{"formula": "CH3-terminated Si(111)", "case": "one impact of a neutral 50 eV Ar atom, incidence angle 0° from the normal, closest approach of the incident line 1.03 Å to H 2.3 Å up and 1.30 Å to H 2.3 Å up from the top, substrate temperature 0 K, depths taken below the uppermost host atom, with negative values above it", "xc": "r2SCAN molecular dynamics", "remark": "the slab is thin for this impact; one trajectory, not a mean", "depth of the projectile (at 27.5 fs) [Å]": -1.23, "depth of the projectile (at 32.2 fs) [Å]": -0.63, "depth of the projectile (at 54.1 fs) [Å]": 1.87, "depth of the projectile (at 62.1 fs) [Å]": 2.64, "depth of the projectile (at 88.6 fs) [Å]": 3.27, "depth of the projectile (at 187.4 fs) [Å]": 4.77}